Calculated properties

Q: What does DFT-HSE06 give for SrZnAs2O7 (space group P2_1/c)?
A: The computed minimum direct band gap is 5.11 eV and the computed band-gap energy (incl. SOC) is 5.11 eV.

Task: estimate the GW (G0W0 from r2SCAN) result for Ga4GeSb2Se (space group I-42m).
Answer: computed minimum direct band gap 0.69 eV, VBM quasiparticle weight Z 0.74, Z(CBM) 0.75, computed band-gap energy (incl. SOC) 0.52 eV and computed smallest direct gap including spin–orbit coupling (SOC) 0.52 eV

Task: estimate the DFT-r2SCAN result for Ag2MgF4 (space group I4/mmm).
Answer: computed minimum direct band gap 2.22 eV

Task: estimate the DFT-HSE06 result for Rb2RuCl6 (space group Fm-3m).
Answer: computed minimum direct band gap 1.87 eV

Task: estimate the DFT-HSE06 result for Li2MgVF6 (space group R3).
Answer: computed minimum direct band gap 4.32 eV

Task: estimate the DFT-HSE06 result for Cs3Mg2GeBr9 (space group P-3m1).
Answer: computed minimum direct band gap 3.84 eV and computed band-gap energy (incl. SOC) 3.21 eV

Q: What does r2SCAN+rVV10 give for KTlZnI4 (space group P21/m)?
A: The computed minimum direct band gap is 3.30 eV and the computed band-gap energy (incl. SOC) is 2.87 eV.

Q: What does DFT-HSE06 give for Rb2MnHf2Se6 (space group C2/m)?
A: The computed minimum direct band gap is 2.07 eV and the computed band-gap energy (incl. SOC) is 2.05 eV.